## monoclinic C3Cr2V2 [No. 12], partner: Ag(001), face: (3 1 -1)
r²SCAN results
W_adh with Ag(001) (DFT, r²SCAN): 1.74 J/m2
wetting ratio W_ad/2γ with Ag(001) (r²SCAN): 0.87
interfacial energy with Ag(001) (r2SCAN): 0.99 J/m2

## cubic niobium(II) oxide (NbO) [No. 221], partner: Ag(001), face: (1 0 0)
r²SCAN results
W_adh with Ag(001) (DFT, r²SCAN): 2.23 J/m2